DFT results

Q: What does B2GP-PLYP-D3(BJ)//ωB97X-D3(BJ) give for gaseous FeCpEt(CO) (name: carbonyl(cyclopentadienyl)(ethyl)iron) (remark: a ground state's spin is unsure)?
A: The singlet-to-triplet electronic energy change is 0.54 eV.